ωB97M-V/SMD//B3LYP-D4 gives the aqueous cleavage of the Sn-O bond of Sn(OH)3-OSn(OH)2CH3 (a cluster model of a tin-oxo resist) by H2O2 (keeping its O-O bond) (3 further explicit waters, etchant at 1 mol/L, a path on which the metal first binds the new group) (remark: this method missed its lab check; includes the metal's uptake of water; the metal may hold too few waters; forms with a further bridge, which can be much lower, were left out) a relative electronic energy of the product complex (separated reactants set to zero) of -70.6 kJ/mol.